hybrid DFT (HSE06) run on tetragonal NaInSnO4 (space group P4_122) finished: calculated bandgap energy = 3.57 eV
r2SCAN+rVV10 run on orthorhombic K2AuBi (space group Cmcm) finished: calculated bandgap energy = 1.22 eV
r2SCAN+U+rVV10 run on orthorhombic cesium tetraiodoferrate(III) (CsFeI4) (space group Pnma) finished: calculated bandgap energy = 1.47 eV
hybrid DFT (HSE06) run on monoclinic Ag2GeMo2S3 (space group Pm) finished: calculated bandgap energy = 0.00 eV
DFT (PBEsol) run on Mg3NiPd12B2 (space group R3m) finished: calculated bandgap energy = 0.00 eV
DFT (r2SCAN) run on orthorhombic CdSc2S4 (space group Cmcm) finished: calculated bandgap energy = 1.25 eV [experiment: CdSc2S4 (spinel, Fd-3m): optical gap 2.3 eV (optical absorption)]
hybrid DFT (HSE06) run on orthorhombic rubidium fluoride (RbF) (space group Cmcm) finished: calculated bandgap energy = 7.87 eV [experiment: RbF (NaCl structure, Fm-3m): band gap 10.35 eV]
DFT (r2SCAN) run on tetragonal Mn2TiSi (space group P4/mmm) finished: calculated bandgap energy = 0.00 eV
r2SCANh run on trigonal LaSc(BH4)6 (space group P-31c) finished: calculated bandgap energy = 5.15 eV
DFT (r2SCAN) run on rhombohedral bismuth(III) oxide (Bi2O3) (space group R3) finished: calculated bandgap energy = 3.19 eV [experiment: Bi2O3 (α): band gap 2.85 eV (indirect)]
DFT (r2SCAN) run on tetragonal Ni2Pd3Ag (space group P4/mmm) finished: calculated bandgap energy = 0.00 eV
r2SCAN+rVV10 run on Pd2SeS (space group P2/m) finished: calculated bandgap energy = 0.55 eV